Computed values

Q: What does r²SCAN give for TiTa$_{2}$B$_{2}$ (#127)?
A: The magnitude of C$_{Q}$(Ta) is 629 MHz, the highest Ta NQR frequency is 129 MHz, the EFG V$_{zz}$ (B) is 0.14 ×10²¹ V/m², the B quadrupolar asymmetry parameter η$_{Q}$ is 0.22, the magnitude of C$_{Q}$(B) is 0.133 MHz and the highest B NQR frequency is 0.067 MHz.

Q: What does r²SCAN give for LaVAs$_{3}$ (#57)?
A: The magnitude of C$_{Q}$(V) is 2.35 MHz and the highest V NQR frequency is 0.503 MHz.

Q: What does r2SCAN+rVV10 give for Fr$_{2}$NbI$_{2}$Br$_{4}$ (#139)?
A: The magnitude of C$_{Q}$(Br) is 135 MHz and the highest Br NQR frequency is 71.0 MHz.

Task: estimate the r²SCAN result for TiAu$_{3}$Al$_{2}$ (#194).
Answer: magnitude of C$_{Q}$(Al) 8.27 MHz and highest Al NQR frequency 2.48 MHz